compound  space group  case  functional  result
Ca2SiSe4  Cmmm  -  PET-OMat-S (machine-learned potential)  K_0 39 GPa
BaP3  P21/c, monoclinic  -  HSE06 hybrid DFT  calculated largest gap near E_F 2.070 eV; calculated HOMO-LUMO energy gap ΔE_HL 2.070 eV
RaTe  -  (110)-oriented film, ≈13 Å thick, Ra → Cd substitution at the outermost Ra sites  DFT (PBEsol)  ⟨d_NN⟩ 3.240 Å; separation of the outermost nuclei along the surface normal 9.837 Å; first-neighbor distance from a substitutional site to the film's host atoms 2.916 Å
KGdPdO3  C2/m  neutral Gd vacancy, 36-atom cell, from the pure elements  DFT (PBEsol)  defect formation energy 9.72 eV